r²SCAN run on tetragonal Sr5Cu2Zn [I4/mcm, tetragonal] finished: ΔE_f = -0.05 eV per atom
r²SCAN run on BaSrCa2Rh [P4/mmm] finished: ΔE_f = -0.18 eV per atom
r²SCAN run on hexagonal LiGdSi [P-62m, hexagonal] finished: ΔE_f = -0.61 eV per atom
r²SCAN run on hexagonal LaRh3Pt2 [P6/mmm, hexagonal] finished: ΔE_f = -0.57 eV per atom
r²SCAN run on tetragonal TaPt2 [I4/mmm, tetragonal] finished: ΔE_f = -0.81 eV per atom
r2SCAN+U run on cubic SrCu3Zr4O12 [Im-3, cubic] finished: ΔE_f = -2.84 eV per atom
r2SCAN+rVV10 run on orthorhombic Sn2SeS [Pmn21, orthorhombic] finished: ΔE_f = -0.49 eV per atom
r²SCAN run on K7Cu3O8 [P-1] finished: ΔE_f = -1.22 eV per atom